DFT-r2SCAN predicts that a neutral oxygen monovacancy in Zr15GeO32 (I-42m) (O-rich) has a formation energy E_f of 4.20 eV.
DFT-r2SCAN gives Gd8Lu4Al17Si3O45N3 (P1) a K0 of 189 GPa.